Crystal; Space group; System; Method; Remark; Result
α-CsPbI3; Pm-3m; at 1 GPa; HSE06@PBE; -; calculated band gap Eg 1.64 eV
ReMgSr2O6; No. 225; -; r²SCAN; -; formation energy -2.72 eV atom⁻¹
WSiC2; No. 156; -; r²SCAN; without LO-TO splitting; highest Γ-point phonon frequency 831 cm-1
AgTe3; No. 229; under uniaxial strain of -1.5% in the [111] direction; MACE-MPA-0 (machine-learned potential); -; "strain energy per atom 0.627 meV/atom; uniaxial stress (+ tensile, − compressive) -0.454 GPa"